Simulation summary

compound; symmetry; theory; remark; E_form [eV atom⁻¹]
Zn2BiS; R-3m; DFT-LDA; -; -0.22
LaAuO3; Ama2; GGA-PBEsol; -; -1.96
Rb2NaIrCl6; Fm-3m; DFT-LDA; doubtful: it includes the strain energy of another functional's geometry; -1.54
NaIn3; I4/mmm; AM05; -; -0.08
CsPbIrH6; P3m1; GGA-PBEsol; -; -0.19
LaAu2B2C; I4/mmm; vdW-DF; doubtful: it includes the strain energy of another functional's geometry; -0.21
TiMoIr3Co3; P-4m2; r²SCAN; -; -0.27
Fe3InSn2; P6/mmm; GGA-PBEsol; not the ground state; -0.03
Fr2PbCl4; I4/mmm; r2SCAN+SOC; -; -1.83
PtTeSe4; C2/m; GGA-PBEsol; doubtful: it includes the strain energy of another functional's geometry; -0.13
LiGeP; R3m; OFR2; -; -0.33
SbAl3P4; P3m1; rSCAN; doubtful: it includes the strain energy of another functional's geometry; -0.40